DFT results

cod adlayer on Ir(111), 1.61 nm² cell, cod: 1,5-cyclooctadiene by RPBE//rev-vdW-DF2 (remark: not checked against measurements) → adsorption energy per adsorbate averaged over the adlayer, 0.6 per square nanometre, negative if bound -0.01 eV, adsorption energy per adsorbate averaged over the adlayer, 1.2 per square nanometre, negative if bound 0.15 eV, adsorption energy per adsorbate averaged over the adlayer, 1.9 per square nanometre, negative if bound 0.25 eV, adsorption energy per adsorbate averaged over the adlayer, 2.5 per square nanometre, negative if bound -0.01 eV, adsorption energy per adsorbate averaged over the adlayer, 3.1 per square nanometre, negative if bound 0.12 eV
amorphous Si₃N₄ surface with 4.3 NH₂ nm⁻² and 4.3 NH nm⁻², dichlorobis(cyclopentadienyl)hafnium adsorbed on a full inhibitor layer of acetylacetone (enol) (bound by Hacac + NH2* → C5H7O2* + NH3; 3.4 per nm²), surface cell area 1.16 nm², p = 10 Pa by transition-state theory on optB88-vdW//r2SCAN+rVV10 (remark: not checked against measurements; one patch of a glass that a learned potential made; the slab has a lower form; with estimated vibrations) → lg θeq for molecular adsorption at 250 °C, with no reactions considered -5.5
TaI5 adsorbed on α-cristobalite SiO2(101) with 4.9 single silanols per nm², coverage 0.61 per nm², intact by rev-vdW-DF2//r2SCAN+rVV10 (remark: the same calculation in r2SCAN+rVV10 missed its lab check) → Ead (negative values indicate attraction to the surface) -0.92 eV
bare molybdenum(110), pyridine adsorbed, simulation cell cross-section 1.12 nm² by RPBE//r2SCAN+rVV10 (remark: not checked against measurements) → E_ads of the molecule (negative = bound) -1.28 eV
cubic O₃Y₂, O self-interstitial, most stable configuration of each charge state by DD-r2SCAN (remark: not checked against measurements) → (-2/0) CTL above the VBM 2.69 eV, shift per unit pressure of the (0/-2) defect level measured from the valence band edge, ET − EV 11 meV/GPa, rate of change with pressure of EC − ET for the (0/-2) level 18 meV/GPa
molecule of N₂ occupying an interstice of a low-density amorphous InGaZnO₄ network (mass density 5.24 g/cm³), void-adjacent site, q = 0 geometry: N₂ molecule, no metal bond on one N, d(N–In) = 2.61 Å for the other, EF = E_CBM, referenced to gas-phase N₂ by HSE06 (remark: a learned potential made the glass; not checked against measurements; without dispersion; one site in one model) → ΔEf (charge 0) 0.23 eV
bulk wurtzite Zn0.67Mg0.33O, ordered alloy with zigzag chains of the rarer cation, stress-free by r2SCAN+rVV10 (remark: not checked against measurements) → spontaneous polarization normal to (0001) (counted from the layered hexagonal structure) 82.8 μC/cm²
surface reaction NH₃(ads) + Cl(ads) → NH₂(ads) + HCl(ads) on Rh(111) bearing 4.0 preadsorbed Cl per nm², cell cross-section 1.01 nm^2 by harmonic transition-state theory on r2SCAN+rVV10//rev-vdW-DF2 (remark: the same calculation in rev-vdW-DF2 missed its lab check on clean surfaces' barriers; an adsorbed state may be short-lived; only an estimate, as no saddle converged; the slab's lower magnetic state isn't used) → base-10 logarithm of the per-site reverse rate constant in s⁻¹ at 300 °C and unit coverages 10.6
free pair of neutral rubidium and niobium atoms, head-on impact, CM-frame energies, lowest electronic state obtained by scalar-relativistic r2SCAN (remark: not checked against measurements) → apsis of the collision at 1000 eV 0.642 Å, apsis of the collision at 3000 eV 0.4612 Å
H-covered Ge(111), reaction Ge2H6(g) + H* → GeH3* + GeH4(g) (exchange with a surface group; the molecule's Ge atom gives one of its own H atoms to the leaving group, and takes the surface's) at a surface Ge atom, 1.25 nm² cell by HSE06-D3(BJ)//r2SCAN+rVV10 (remark: not checked against measurements) → precursor-state adsorption energy before reaction (negative = bound) -0.37 eV, net reaction energy including product desorption, from separated reactants to separated products -0.40 eV, product-complex energy relative to the separated reactants (products adsorbed, not yet desorbed) -0.62 eV, ΔE_des of the gaseous product 0.22 eV
bare TiN(100), C atom (bonded to 3 H and C; one of 2 alike) of intact adsorbed tricarbonyl(2,3-dimethylbutadiene)ruthenium, coverage 0.86 per nm² by r2SCAN ΔSCF on r2SCAN+rVV10 geometries (remark: not checked against measurements) → initial-state part of the C 1s shift (relative to C bonded to 3 H and C in gaseous Ru(dmbd)(CO)3, after adding the adsorbate-free surface's work function) -0.76 eV
alpha-Al₂O₃ (0001) bearing 15.3 bridging OH per nm², with 10.2 OH per nm² replaced by Br, reaction OH(surface) + 1/2 Br2(g) → Br(surface) + 1/2 O2(g) + 1/2 H2(g), 1.37 nm^2 surface supercell by r2SCAN+rVV10 (remark: not checked against measurements; a rebuilt layer, which a real surface needn't reach) → average reaction energy from zero to this coverage 2.52 eV
fcc Cu(100) with one adsorbed H atom per cell, 102 Å² surface cell by r2SCAN → average interfacial Cu-H bond length (added atoms to substrate) 1.86 Å
HfO₂ on SiO₂/Si(110), O atom (bonded to 2 Si at 1.60 to 1.61 Å with an angle of 141°; 2.6 Å into the amorphous SiO2 from the SiO2/HfO2 interface nearest the channel's lower face) in a stack by r2SCAN ΔSCF on HSE06 geometries (remark: atoms' shifts narrowly missed their lab check; one small model of the interface) → O 1s photoelectron peak shift in binding energy, zeroed at the mean line within the amorphous SiO₂ film on the channel's upper side -0.31 eV
B4 OZn, substitutional C impurity at the O site, charge 0, spin 1, about C1 symmetry, nucleus: Zn with 3 O at 1.95 to 1.99 Å and 1 C at 2.04 Å, 2.04 Å from the atom with the most spin by HSE06 → quadrupole coupling constant of ⁶⁷Zn 7.81 MHz, ηQ 0.81, N↑ − N↓ in the atom's Voronoi cell 0.104 electrons, integrated s spin density inside the atomic PAW sphere 0.016 electrons, p-orbital spin population in the atom's PAW sphere 0.040 electrons, atomic d spin population ρd (PAW sphere) 0.039 electrons
aqueous half-reaction [MoO2Cl(OH)(H2O)2] + e⁻ ⇌ [MoOCl(OH)3(H2O)]⁻ by ωB97M-V/SMD//B3LYP-D4 with 12 explicit outer waters (remark: the method's mean absolute error on like measurements is 0.19 V) → E⁰ vs. standard hydrogen electrode 0.12 V